DFT results

Compound	Symmetry	System	Method	Result
Cd2Hg2Se3Te	Pm	+2.25% shear strain between [100] and [001]	MACE-MPA-0 (machine-learned potential)	strain energy per atom 0.590 meV atom⁻¹; σ_shear 0.261 GPa
Li2PtF6	P42/mnm	+3% biaxial strain in the (001) plane, other dimensions held	DFT (PBEsol)	strain energy per atom 4.760 meV atom⁻¹; half-trace of the in-plane stress tensor (compression negative) 3.069 GPa
rhombohedral LAO	R-3c	+0.8% biaxial strain in the (0001) plane	PET-OMat-S (machine-learned potential)	strain energy per atom 1.801 meV atom⁻¹; half-trace of the in-plane stress tensor (compression negative) 3.192 GPa
TaW4Nb3	Cmmm	+6.75% shear strain between [001] and [010]	PET-OMat-S (machine-learned potential)	strain energy per atom 21.44 meV atom⁻¹; σ_shear 6.167 GPa